formula	symmetry	system	functional	density of states within about 0.4 eV of the Fermi level [states/eV per atom]
Mo2 Se4 Te2 Zr1	-	neutral vacancy on the Te sublattice (V_Te) (next to 1 Mo and 2 Zr) in a sheet, simulation box of 27 atoms	DFT (r2SCAN)	0.394
In1 Ir8 La3	R3m	Ge at the In position (Ge_In), 1 of 4 replaced	hybrid DFT (HSE06)	0.621
Ca4 Cd1 Ge4 Hg3	I-42m	-	DFT (LDA)	0.316
Ge2 Pd1 Y1	P2₁/m	-	hybrid DFT (HSE06)	0.274